compound  symmetry  system  theory  remark  result
adsorbate-free Co(0001) surface  -  ordered monolayer of the alcohol C10H5F17O (R-OH → RO* + ½ H2, R = 1H,1H,2H,2H-perfluorodecyl), 3.17 molecules per nm², 1 per cell  rev-vdW-DF2  not checked against measurements  reaction energy per molecule relative to the uncoated surface and gas-phase molecules (negative = favorable) -1.38 eV; reaction energy per unit area relative to the uncoated surface and gas-phase molecules (negative = favorable) -4.4 eV/nm²; surface work function prior to functionalisation 5.23 eV
polar orthorhombic (Pca21) ZrO₂ with C on 1.56% of the anion sites and compensating vacancies on 1.56% of the O sites  -  stress-free, Zr32CO62 cell, uniform polarization reversal with the polar and spacer layers swapping roles  HSE06 on r2SCAN+rVV10 geometries  not checked against measurements  polarisation switching barrier 30.3 meV per formula unit
rhombohedral perovskite AlLaO₃  -  Si–vacancy complex (Si_{Al}–V_{La}), charge -2, atom: Si with 6 O at 1.79 to 1.85 Å, part of the defect  HSE06 ΔSCF on r2SCAN geometries  such values missed their lab check; the frozen core may make Si's shifts 10 to 20% too large  Si 2p BE shift referenced to the silicon-on-aluminum defect with charge +1 -0.31 eV
gaseous Ga(iPr-guan)2Cl  -  from the crystal with space group P21/c, 4 formula units per primitive cell, hypothetical packing copied from the Al analogue  rev-vdW-DF2  -  dipole moment μ 5.08 D; ⟨Ga–Cl⟩ 2.229 Å; ⟨Ga–N⟩ 2.057 Å
amorphous form of InGaZnO₄  -  Zn atom (neighbours O at 1.92, 1.95 and 2.16 Å; H at 1.58 Å; nearest metal Ga at 2.84 Å; 1.58 Å from the defect) at an O vacancy holding one H (charge -1; as H on metal; the missing O was bonded to 2 Ga and 1 Zn; nearest metals Ga at 1.5 Å, Ga at 1.5 Å, Zn at 2.0 Å, Zn at 3.8 Å and In at 3.8 Å)  r²SCAN  not checked against measurements; a learned potential made the glass; metals trap two of the electrons, and in HSE06 such forms are almost never as stable as charge +1; without the cell's charged background, about 0.2 eV higher per unit of positive charge; with the core hole its sign may differ  initial-state Zn 1s binding energy relative to the average for zinc in the defect-free film 0.49 eV; ΔEB(Zn 1s, initial state) with respect to the same site in the defect-free cell 0.14 eV
formation of cyclo[CH₂CH₂CH₂CHCH]* and H* from cyclo[CH₂CH₂CH₂CH₂CH]* on the Pt(111) facet  -  -  harmonic transition-state theory on optB88-vdW//rev-vdW-DF2  the same calculation in rev-vdW-DF2 missed its lab check on barriers  log10 k_fwd (s⁻¹) at 200 °C 7.4; log10 k_fwd (s⁻¹) at 300 °C 8.4; log10 k_fwd (s⁻¹) at 400 °C 9.1; log10 of the backward rate constant in site⁻¹ s⁻¹ at 300 °C and unit coverages 5.0
zirconium silicide (ZrSi₂)  #63  Bi diffusion by exchange with a vacancy, on Si's site, paired with a vacancy of Si, axes c < a < b  optB86b-vdW on r2SCAN geometries  the same calculation in r2SCAN missed its lab check  activation energy of diffusion at a fixed vacancy concentration 0.52 eV
α-quartz SiO2(0001) with 9.7 geminal silanols per nm²  -  reaction O-H* + Si2Cl6 → O-Si(SiCl3)Cl2* + HCl (first ligand exchange; SiCl3 = trichlorosilyl), 1.44 nm² cell  ωB97M-V//r2SCAN+rVV10  r2SCAN+rVV10 missed its lab check on barriers; a higher saddle may lie on the way; the saddle covers only part of the step  activation energy from the adsorbed state 0.98 eV; ETS relative to separated reactants 0.39 eV; backward barrier from the adsorbed products 0.99 eV; overall kinetic barrier for reaction and desorption (largest cumulative climb between any state and a later one) 0.98 eV
AlH(hfac) adsorbed on Al/Cu-terminated η2-CuAl(001) (axes b < c < a)  -  hfac: hexafluoroacetylacetonate  rev-vdW-DF2  some starts fell apart, so it may be short-lived  smallest bond length between Al of the adsorbate and Cu of the surface 2.38 Å; shortest bond between an Al atom of the adsorbate and an Al atom of the surface 2.90 Å; smallest bond length between O of the adsorbate and Al of the surface 1.91 Å; smallest bond length between C of the adsorbate and Al of the surface 2.17 Å; Al–H bond length in the adsorbate 1.58 Å; r_max(Al–O), adsorbate-internal bonds 1.90 Å
nitrogen at the Σ5 (210)[001] symmetric tilt grain boundary in fcc gold  -  one solute atom per 0.76 nm²  r²SCAN  this method missed its lab check  minimum segregation energy over all sites, relative to an interstitial site in bulk Au (negative if bound) -0.59 eV
one Cs atom on free-standing monolayer 1H-MoTe2 with O in place of one Te of the upper face  -  where it lands from above  r2SCAN+rVV10  this method missed its lab check  out-of-plane position relative to the sheet centre plane 3.92 Å
dissociation of adsorbed HCOOH into adsorbed CHOH and O on Ru(0001) with 1.3 preadsorbed Cp ligands per nm²  -  1.59 nm² cell  harmonic transition-state theory on rev-vdW-DF2  this method missed its lab check on clean surfaces' barriers  log10 k_fwd (s⁻¹) at 200 °C 4.0; log10 k_fwd (s⁻¹) at 300 °C 5.4; log10 k_fwd (s⁻¹) at 400 °C 6.5
process Si(NH₂)₂(NHSiH₃)₂ + H₂O₂ → NH₃ + Si(NH₂)(OOH)(NHSiH₃)₂ in the aqueous phase  -  undissociated molecules at 1 mol/L in pure water, no explicit solvent  PBE0-D3(BJ)/SMD//B3LYP-D4  checked against only a few measurements  ΔrG(25 °C) -30.9 kJ mol⁻¹
vanadium nitride (VN)  #187  dissolved Ca, rich limits set by the pure elements or spontaneous vacancies, ignoring other compounds  r²SCAN  this method missed its lab check; a structure wasn't relaxed in its final electronic state; this route is in doubt  activation energy for V-vacancy-mediated diffusion at equilibrium under V-rich conditions, referenced to the most stable site 6.37 eV; activation energy for V-vacancy-mediated diffusion at equilibrium under N-rich conditions, referenced to the most stable site 3.66 eV
ZrO₂(1̄11) (monoclinic, clean surface)  -  N atom (bonded to 2 H and N, and to Zr of the surface) of intact adsorbed N2H4, coverage 0.75 per nm²  PBEsol ΔSCF on r2SCAN+rVV10 geometries  its lab check passed, but had no case like this  N 1s core-level binding energy (CLBE, from the surface's pre-adsorption vacuum level, aligned to one measured peak) 406.80 eV
fluorinated bixbyite In₂O₃(111) with 3.4 F/nm²  -  ligand transfer F* + SiCl3(CH3) → Cl* + SiFCl2(CH3), which hands Cl to a top In atom (originally bonded to 3 O and 3 F), 1.78 nm² cell  transition-state theory on HSE06-D3(BJ)//r2SCAN+rVV10  r2SCAN+rVV10 missed its lab check on barriers; the reagent may bind far more strongly at the surface's O  lg(k/s⁻¹) at 150 °C, reactant already adsorbed 2.2; lg(k/s⁻¹) at 250 °C, reactant already adsorbed 3.9; lg(k/s⁻¹) at 350 °C, reactant already adsorbed 5.1
gas-phase abstraction Ru(CH2CHCH2)2(cod) + OH → Ru(cyclo[CH2CH2CHCHCH2CHCHCH])(CH2CHCH2)2 + H2O  -  cod: 1,5-cyclooctadiene  ωB97X-D3(BJ)  -  ΔS_rxn at 298 K and 1 bar 32.2 J/(mol K); reaction zero-point energy change ΔE_ZPE -6.6 kJ mol⁻¹
O interstitial near the Al₂O₃/4H-SiC(0001) interface  -  5.2 Å into the amorphous Al2O3 from interface 2, the C face, (000-1), of 4H-SiC against Al2O3, bonded to 2 Al at charge 0, bonded to 3 Al at charge -2, Fermi level at the VBM of 4H-SiC, against O2 molecules  HISS  one site in one model; the defect moves or rebonds away from this site; not checked against measurements  ΔHf (q = 0) 0.35 eV
ligand redistribution WO₂Cl₂(g) + SiF₄(g) → WO₂ClF(g) + SiClF₃(g)  -  -  CCSD(T)//ωB97X-D3(BJ)  not checked against measurements  ΔrH(298 K) 63.1 kJ mol⁻¹
hexagonal La2O3  P-3m1  Al on La's site next to N on O's site, charge -1, on the O site with 4 La at 2.37 to 2.45 Å, atom: N with 1 Al at 1.86 Å and 3 La at 2.42 to 2.51 Å, part of the defect  r²SCAN  -  QTAIM atomic charge of N in the ground state -1.94 e
amorphous In-Ga-Zn oxide (In:Ga:Zn = 1:1:2)  -  O atom (bonded to 2 Ga and 1 Zn; 3.16 Å from the defect) at an O vacancy (charge 0; the missing O was bonded to 2 Ga and 1 Zn; nearest metals Zn at 1.5 Å, Ga at 1.8 Å, Ga at 2.1 Å, Zn at 3.1 Å and Zn at 3.3 Å)  r²SCAN  such values missed their lab check; a learned potential made the glass; includes a lasting rearrangement of the glass  oxygen-17 quadrupolar coupling C_Q 4.73 MHz; η (EFG) 0.38
one Y atom on suspended single-layer 1H-MoSe₂ with a vacancy cluster of one Mo plus three nearest-neighbour Se atoms, cut from the top face  -  -  r2SCAN+rVV10  this method missed its lab check  depth of the deepest binding site below the free-atom energy (positive if bound) 6.81 eV; ΔETS for atom permeation, referenced to the gas-phase atom -6.08 eV; formation energy at the most stable site, referenced to bulk Y -2.48 eV; transition-state energy of through-layer migration, bulk yttrium as reference -1.75 eV; energy of the lowest-energy site referenced to the adatom on the pristine sheet -4.66 eV; transition-state energy for passing through the sheet, relative to an adatom on the pristine sheet -3.93 eV
amorphous Zr₂Al₂O₇ network  -  one N2 molecule, at one cell's lowest site, centred 1.86 Å from the nearest atom of the undisturbed glass, closest contact N to O 2.28 Å, at rest  r2SCAN+rVV10  a learned potential made the glass; for the intact gas, which may also react with the glass  highest harmonic vibrational wavenumber of the guest in the rigid glass 2270 cm⁻¹; 2nd highest harmonic frequency of the guest (host atoms fixed) 400 cm⁻¹; harmonic wavenumber ν̃ of the 3rd highest guest mode in a rigid glass matrix 360 cm⁻¹; 4th largest harmonic wavenumber of the guest species with the host immobilized 260 cm⁻¹; 5th largest harmonic wavenumber of the guest species with the host immobilized 250 cm⁻¹; 6th largest harmonic wavenumber of the guest species with the host immobilized 140 cm⁻¹
O vacancy near the interface of SiO₂ on Si-strained Si₀.₇₅Ge₀.₂₅(001)  -  5.7 Å into the amorphous SiO2 from interface 1, total charge +1, reaction: Si-H-Si → Si-Si + H on a nearby anion  HISS + transition-state theory with a kT/h prefactor  one path at one site in one model; the products have a lower arrangement; not checked against measurements  log10 of the ZPE-corrected reverse rate constant in s⁻¹ at 125 °C -5.3; log10 of the ZPE-corrected reverse rate constant in s⁻¹ at 400 °C 2.4
the reaction Ni(iPr-amd)2* → Ni(iPr-amd)* + iPr-amd* on Ni/Si-terminated NiSi(111) precovered with 1.3 N(CH3)2 per nm²  -  1.54 nm² cell, iPr-amd: N,N'-diisopropylacetamidinate  optB88-vdW//rev-vdW-DF2  the same calculation in rev-vdW-DF2 missed its lab check on clean surfaces' barriers; the surface itself rearranges; the layer rearranges into a higher form than its reference, and a lower one may exist; DFT didn't follow the whole path  apparent activation barrier, referenced to the gas-phase reactant -2.66 eV
gaseous Sb(NEtMe)2(OH)  -  name: bis(ethylmethylamido)(hydroxo)antimony  ωB97M-V//ωB97X-D3(BJ)  -  N 2p character of the orbital vacated on vertical ionization 66 %; H 1s character of the orbital vacated on vertical ionization 13 %; Sb 5p character of the orbital vacated on vertical ionization 8 %; C 2p character of the orbital vacated on vertical ionization 5 %; root-mean-square (RMS) radius of the orbital from which the electron is removed in vertical ionization 1.9 Å
amorphous form of Ga₂O₃  -  O atom (bonded to 3 Ga; 2.98 Å from the defect) at an O vacancy (charge 0; the missing O was bonded to 3 Ga; nearest metals Ga at 1.4 Å, Ga at 1.7 Å, Ga at 2.3 Å, Ga at 3.0 Å and Ga at 3.6 Å)  LAK on r2SCAN geometries  such values missed their lab check; a learned potential made the glass  oxygen-17 quadrupolar coupling C_Q 4.07 MHz
zinc-blende GaAs  F-43m  Rh on Ga's site, net spin 2 μB at charge 0 and 3 μB at charge -1  DD-r2SCAN  the spin is unsure  (0/-) charge transition level above the VBM 0.68 eV; (0/-) charge transition level below the CBM 0.67 eV
V_O near the a-La₂O₃/a-HfO₂ interface  -  1.2 Å into the amorphous HfO2 from interface 2, at a site bonded to 3 Hf + 1 La  HSE06  one site in one model; the glass itself may hold the carrier; a lower structure may be missing; this method missed its lab check; includes rebonding  mass-weighted distortion ΔQ (+2/0) 22.4 amu^½ Å
a-Al₂O₃ with 7.2 OH/nm²  -  reaction O-H* + TiCl4 → O-TiCl3* + HCl (first ligand exchange), 1.11 nm² cell  HSE06-D3(BJ)//r2SCAN+rVV10  not checked against measurements; one patch of a glass that a learned potential made; other bonds change too  energy of reaction between isolated reactants and isolated products -1.19 eV; E(adsorbed products) − E(separated reactants), before desorption -1.41 eV; desorption energy of the gas-phase product 0.23 eV
aqueous [Ge(C6H5O3)(OH)3(H2O)]  -  octahedral, singlet, ligand bound by 1 carbonyl O and 1 phenolic O; ligand, in any protonation state: maltolate  B3LYP-D4/C-PCM with 12 explicit outer waters  -  average Ge–O_phenol distance 1.915 Å; average Ge–O_carbonyl distance 2.019 Å; mean Ge–O(hydroxo) distance 1.853 Å; average Ge–OH₂ bond length 2.046 Å; number of hydrogen bonds accepted from the solute by outer-shell water molecules 4; H-bond count with outer waters (solute as acceptor) 6
O_i near the a-ZrO₂/a-Al₂O₃ interface  -  4.3 Å into the amorphous ZrO2 from interface 1, bonded to 1 O + 2 Zr at charge +2, bonded to 3 Zr at charge -2  HSE06  one site in one model; the defect moves or rebonds away from this site; its depth differs with its charge  M_tot (spin) for charge state +2 0.00 Bohr magnetons; nearest-neighbour distance of the O atom (O–O), q = +2 1.426 Å; q_IAO(O), charge state +2 -0.42 e